Calculated properties

- Ga1 N1, (Be_Ga + B_Ga) complex, defect charge 0, Cs point symmetry: DFT (r2SCAN) mean distance from B to 3 N neighbours (for the defect's B) 1.634 Å, mean distance from Be to 3 N neighbours (for the defect's Be) 1.702 Å, net spin moment 1 μB